Simulation summary

TaV4WC6 [P-6] | DFT-PBE (remark: doubtful: it includes the strain energy of another functional's geometry) | formation energy referenced to the P-62c phases of V2WC3 and TaV2C3: 5.566 meV per atom